C4Cr2TaTi (R-3m), at the lattice parameters of ZrTaCr2C4 by DFT (r2SCAN) → net magnetic moment μ 0.56 μB/atom